Crystal	Symmetry	Theory	B_0 [GPa]
CsSi3P2	Cmc2_1, No. 36	r2SCAN+rVV10	50
L21 Co2TaAl	-	DFT (r2SCAN)	215
LiSbTe2	P-3m1, No. 164	r2SCAN+rVV10	35
Ba4Nb12O19	I4/mmm, No. 139	DFT (r2SCAN)	181